Calculated properties

Q: What does MGGAC give for a two-dimensional (2D) nanosheet of monoclinic HfZrS₃Se (space group C2/m, no. 12) (2 ML)?
A: The electron affinity is 5.34 eV.

Task: estimate the GGA-PBEsol result for a (001) slab of monoclinic LiPoO₂Br (space group P2₁/m, no. 11) (7.2 Å thick layer).
Answer: electron affinity 4.13 eV

Q: What does r²SCAN give for a (010) slab of monoclinic CsTlTeSe₂ (space group C2/m, no. 12) (8.1 Å thick layer)?
A: The electron affinity is 3.61 eV.

Task: estimate the GGA-PBEsol result for a (001) slab of monoclinic Ge₂Si₃ (space group C2/c, no. 15) (9.3 Å film with H-terminated surfaces).
Answer: electron affinity 3.52 eV